Computed values

DD-r2SCANH with spin-orbit coupling run on molybdenum(IV) selenide (P-6m2) finished: bandgap difference (lowest direct − fundamental, DD-r2SCANH) = 0.03 eV
r2SCAN+rVV10 run on Ga4LiNa (Immm) finished: density = 4.66 g/cm³, energy relative to the most stable decomposition products = 56 meV atom⁻¹, cohesive energy = 2.68 eV per atom, electronic density of states at the Fermi level N(EF) = 0.32 per eV per atom
r2SCAN run on MgNi4Zr (110) (F-43m), no spin finished: surface energy per unit area = 2.2 J/m2
r2SCAN run on MnN32NbSr24W6 (110) (Cm), no spin (remark: may be polar) finished: surface energy per unit area = 1.0 J/m2
r2SCAN run on Ag4Bi2O5 (Pnna) (remark: no self-trapped carrier was found) finished: self-trapping energy of the electron polaron = 0.00 eV, electron self-trapping energy at a metal or metalloid site = 0.00 eV
RPBE run on GeNi4Y (10-10) (P6_222) finished: RPBE adsorption energy of N = -0.93 eV
r2SCAN run on K2Sc6Se9 (P-31m) finished: calculated band gap = 0.0 eV
r2SCAN run on PdPt2Si (Cmcm) finished: shear modulus G = 68 GPa, Young's modulus of elasticity = 185 GPa